1. CaSnF6 (Fm-3m), (001) surface, 4.2 Å film: WC (remark: doubtful: it includes the strain energy of another functional's geometry) surface formation energy 0.43 J/m2